Computed values

At the DFT-LDA level, Ga4PAsSb2 [No. 25] (+1.5% uniaxial strain along [010]) shows a total energy per atom referenced to zero strain of 1.532 meV/atom and an axial stress under uniaxial loading (tensile positive) of 1.395 GPa. At the r2SCAN meta-GGA level, SnSi6C [No. 6] (-2.25% biaxial strain in the (100) plane, other dimensions held) shows a total energy per atom referenced to zero strain of 15.31 meV/atom and a mean biaxial stress (tension positive) of -6.126 GPa. According to DFT (PBEsol), BiBa2K2Sb [No. 115] (-1.5% biaxial strain in the (100) plane) has a total energy per atom referenced to zero strain of 2.215 meV/atom and a mean biaxial stress (tension positive) of -0.521 GPa. At the mBEEF level, CuAu3 [No. 221] (+2% biaxial strain in the (110) plane) shows a total energy per atom referenced to zero strain of 5.424 meV/atom and a mean biaxial stress (tension positive) of 3.930 GPa. According to Stillinger-Weber (force field), Hg3Cd2Te5 [No. 160] (-1% biaxial strain in the (0001) plane) has a total energy per atom referenced to zero strain of 1.564 meV/atom and a mean biaxial stress (tension positive) of -0.739 GPa. According to SevenNet-l3i5 (machine-learned potential), Mg2SiO4 [Fd-3m] (+3% biaxial strain in the (110) plane, other dimensions held) has a total energy per atom referenced to zero strain of 20.97 meV/atom and a mean biaxial stress (tension positive) of 10.99 GPa. According to rev-vdW-DF2, gallium antimonide (+3.6% shear strain between [001] and [110]) has a total energy per atom referenced to zero strain of 4.152 meV/atom and a σ_shear of 1.287 GPa. According to PET-MAD-S 1.6 (machine-learned potential), Zn4ScCa [No. 47] (+2% biaxial strain in the (001) plane) has a total energy per atom referenced to zero strain of 5.380 meV/atom and a mean biaxial stress (tension positive) of 2.237 GPa. At the r²SCAN+rVV10 level, Sn2CdPbSe4 [No. 12] (+3% biaxial strain in the (010) plane) shows a total energy per atom referenced to zero strain of 12.50 meV/atom and a mean biaxial stress (tension positive) of 2.374 GPa. At the SevenNet-l3i5 (machine-learned potential) level, InCuPdHf [No. 216] (+1.5% biaxial strain in the (110) plane) shows a total energy per atom referenced to zero strain of 3.514 meV/atom and a mean biaxial stress (tension positive) of 2.117 GPa. At the r2SCAN meta-GGA level, YSeO3F [P21/m] (-0.75% uniaxial strain along [100]) shows a total energy per atom referenced to zero strain of 0.461 meV/atom and an axial stress under uniaxial loading (tensile positive) of -1.170 GPa. At the r2SCAN meta-GGA level, rock-salt TaC [Fm-3m] (+3% uniaxial strain along [110]) (remark: doubtful) shows a total energy per atom referenced to zero strain of 13.99 meV/atom. According to PET-OMat-S+D3(BJ) (machine-learned potential), MoSTe [No. 8] (+3% uniaxial strain along [010], other dimensions held) has a total energy per atom referenced to zero strain of 9.364 meV/atom and an axial stress under uniaxial loading (tensile positive) of 4.551 GPa. At the DFT (PBEsol) level, FrKI2 [R-3m] (+3% biaxial strain in the (0001) plane, other dimensions held) shows a total energy per atom referenced to zero strain of 5.965 meV/atom and a mean biaxial stress (tension positive) of 0.589 GPa. According to DFT (PBEsol), GeSi7 [No. 121] (+2% biaxial strain in the (001) plane) has a total energy per atom referenced to zero strain of 8.026 meV/atom and a mean biaxial stress (tension positive) of 3.092 GPa. At the r²SCAN+SOC level, Ba3As2P4N8O6 [No. 2] (+2.4% uniaxial strain along [001]) shows a total energy per atom referenced to zero strain of 3.853 meV/atom and an axial stress under uniaxial loading (tensile positive) of 3.747 GPa. At the r2SCAN meta-GGA level, ZnMgSe2 [No. 115] (+0.75% shear strain between [100] and [001]) shows a total energy per atom referenced to zero strain of 0.133 meV/atom and a σ_shear of 0.228 GPa. At the PET-MAD-S 1.6 (machine-learned potential) level, 8H-silicon carbide (+1.5% uniaxial strain along [0001]) shows a total energy per atom referenced to zero strain of 3.431 meV/atom and an axial stress under uniaxial loading (tensile positive) of 7.131 GPa. At the DFT-LDA level, Hg2Cd3Se5 [No. 119] (-1% uniaxial strain along [100]) shows a total energy per atom referenced to zero strain of 0.389 meV/atom and an axial stress under uniaxial loading (tensile positive) of -0.451 GPa. At the DFT (PBEsol) level, Ge5Si [No. 156] (-0.8% uniaxial strain along [0001]) shows a total energy per atom referenced to zero strain of 0.668 meV/atom and an axial stress under uniaxial loading (tensile positive) of -1.199 GPa. According to PET-OMAD-S (machine-learned potential), Al2GaInO6 [No. 148] (-1% uniaxial strain along [0001]) has a total energy per atom referenced to zero strain of 0.786 meV/atom and an axial stress under uniaxial loading (tensile positive) of -2.407 GPa. At the DFT (PBEsol) level, GaTlMg2Li2O6 [No. 5] (+0.75% biaxial strain in the (001) plane) shows a total energy per atom referenced to zero strain of 0.966 meV/atom and a mean biaxial stress (tension positive) of 2.052 GPa. At the MACE-MPA-0 (machine-learned potential) level, CN [No. 58] (+0.8% biaxial strain in the (010) plane) shows a total energy per atom referenced to zero strain of 2.040 meV/atom and a mean biaxial stress (tension positive) of 6.446 GPa. According to r²SCAN+rVV10+SOC, SnCaKRbO4 [No. 10] (+3% biaxial strain in the (001) plane, other dimensions held) has a total energy per atom referenced to zero strain of 18.88 meV/atom and a mean biaxial stress (tension positive) of 6.232 GPa. According to r2SCAN meta-GGA, BN [F-43m] (+0.75% shear strain between [110] and [001]) has a total energy per atom referenced to zero strain of 0.481 meV/atom and a σ_shear of 3.495 GPa. At the mBEEF level, AgMgRbTe2 [No. 119] (-1% uniaxial strain along [001]) shows a total energy per atom referenced to zero strain of 0.347 meV/atom and an axial stress under uniaxial loading (tensile positive) of -0.305 GPa. According to DFT-LDA, InGaAl2N4 [R3m] (-1.2% biaxial strain in the (0001) plane) has a total energy per atom referenced to zero strain of 4.603 meV/atom and a mean biaxial stress (tension positive) of -5.105 GPa. According to PET-OMAD-S+D3(BJ) (machine-learned potential), ZnK4Sb2 [No. 166] (-1% biaxial strain in the (10-10) plane) has a total energy per atom referenced to zero strain of 0.757 meV/atom and a mean biaxial stress (tension positive) of -0.334 GPa. At the WC level, β-magnesium silicide (+2% uniaxial strain along [111]) shows a total energy per atom referenced to zero strain of 2.662 meV/atom and an axial stress under uniaxial loading (tensile positive) of 2.002 GPa. At the r2SCAN meta-GGA level, MgCaLi2Br4Cl2 [No. 1] (-2% uniaxial strain along [010]) shows a total energy per atom referenced to zero strain of 1.145 meV/atom and an axial stress under uniaxial loading (tensile positive) of -0.743 GPa. At the r2SCAN meta-GGA level, Sc2AlN3 [C2/m] (+1.5% shear strain between [010] and [100]) shows a total energy per atom referenced to zero strain of 1.026 meV/atom and a σ_shear of 2.106 GPa. At the PET-OMat-S+D3(BJ) (machine-learned potential) level, tetragonal rutile tin dioxide (-3% biaxial strain in the (110) plane) shows a total energy per atom referenced to zero strain of 37.12 meV/atom and a mean biaxial stress (tension positive) of -17.09 GPa.